Within r2SCAN, Cs2Pt3O8 (C2/m, no. 12) is found to have a mean net atomic charge of Cs from Bader analysis of 0.90 e, a mean net atomic charge of Pt from Bader analysis of 1.72 e and a mean net atomic charge of O from Bader analysis of -0.87 e.